{"compound": "ZnPd3P16F48", "space_group": "F-43m", "method": "HSE06", "theoretical band gap [eV]": 0.00}
{"compound": "Co6Si2B", "space_group": "#44", "method": "r2SCAN", "energy of formation [eV per atom]": -0.24}
{"compound": "Bi2CaBa2", "space_group": "#36", "method": "r²SCAN+rVV10", "shear modulus [GPa]": 13, "Young's modulus [GPa]": 34}
{"compound": "Ag2GeSeS2", "space_group": "#36", "method": "r2SCAN", "density [g/cm³]": 5.07, "energy above competing phases [meV/atom]": 9, "cohesive energy [eV/atom]": 3.29}
{"compound": "Bi2Ce3S", "space_group": "#164", "method": "r2SCAN", "volume [Å³ per atom]": 31.2}
{"compound": "Pb2Y2O7", "space_group": "Fd-3m", "method": "r2SCAN", "net moment [μB per atom]": 0.00}
{"compound": "Ga3RuHo", "space_group": "#221", "method": "r²SCAN+rVV10", "energy of formation [eV per atom]": -0.66}
{"compound": "Al2Ni6Y3", "space_group": "#229", "system": "(110) face", "method": "the study of a molecule's splitting in DFT (r²SCAN, on a path from the gas that only a learned potential relaxed)", "remark": "on the YNiAl side of (110)", "barrier to splitting gaseous H2 in r2SCAN [eV]": 0}